{"compound": "hydrogen interstitial defect in amorphous In-Ga-Zn oxide of metal composition In:Ga:Zn = 2:1:2", "system": "q = -1, H–Zn = 1.71 and 1.74 Å, nearest O at 2.50 Å from H", "method": "r²SCAN", "remark": "a learned potential made the glass; this method's wavenumbers just missed their lab check", "highest harmonic wavenumber of H [cm-1]": 1292, "Bader charge of H [e]": -0.43}
{"compound": "gas-phase dissociative ionization e⁻ + GaMe3(SMe2) → GaMe2(SMe2) + CH3⁺ + 2 e⁻", "method": "ωB97M-V//ωB97X-D3(BJ)", "remark": "not checked against measurements", "thermochemical threshold energy at 0 K [eV]": 13.04}
{"compound": "S in-diffusion at Si-terminated tetragonal MoSi2(112)", "system": "starting at the energetically preferred surface site and ending at the preferred site in the first 2.15 Å below the surface, 1.2 S atoms/nm²", "method": "rev-vdW-DF2 + harmonic transition-state theory", "remark": "not checked against measurements; rough, as the saddle is mainly a motion of other atoms; the saddle leads to a state with a displaced host atom", "log10 of the rate constant in s⁻¹ (200 °C)": -42.1, "log10 of the rate constant in s⁻¹ (300 °C)": -32.6, "log10 of the rate constant in s⁻¹ (400 °C)": -25.9}
{"compound": "gaseous IrO3", "method": "ωB97M-V//PBE0-D3(BJ)", "remark": "spin-contaminated", "ground-state spin multiplicity": 2}